DFT results

compound	case	functional	remark	result
bare TiN(100)	surface Ti atom (bonded to 5 N, and to N of the adsorbate; 0.1 Å below the adsorbate-free surface's top heavy atom; one of 2 alike) beside the adsorbed product of the step Hf(NEtMe)4 → Hf(NEtMe)3* + NEtMe*, coverage 0.86 per nm²	r2SCAN ΔSCF on r2SCAN+rVV10 geometries	its lab check passed, but had no case like this; the product may have lower forms	core-level Ti 2p3/2 binding-energy shift (relative to the substrate's own line) -0.10 eV; initial-state part of the Ti 2p3/2 shift (relative to the substrate's own line) -0.09 eV; final-state (screening) part of the Ti 2p3/2 shift (relative to the substrate's own line) -0.01 eV
chlorinated rutile TiO2(110), with 2.6 terminal Cl and 2.6 bridging Cl per nm²	surface Ti atom (bonded to 4 O and 2 Cl; 2.6 Å below the surface's top heavy atom)	PBEsol ΔSCF on r2SCAN+rVV10 geometries	its lab check passed, but had no case like this; the substrate's Ti line converged slowly; less sure, as electrons probably drifted into a level that the hole pulls down; less sure for a transition metal in a compound	core-level Ti 2p3/2 binding-energy shift (relative to the substrate's own line) -0.13 eV
TiSi2(001) (Strukturbericht C54, clean surface)	surface Ti atom (bonded to 7 Si, and to C of the adsorbate; level with the adsorbate-free surface's top heavy atom) beside intact adsorbed SiMe3(NHSiMe3), adsorbed at a surface density of 0.64 × 10¹⁴ per cm²	PBEsol ΔSCF on r2SCAN+rVV10 geometries	its lab check passed, but had no case like this; the thin slab distorts; the surface is metastable, as it has a lower form; a bond of the surface opens	core-level Ti 2p3/2 binding-energy shift (relative to the substrate's own line) 0.53 eV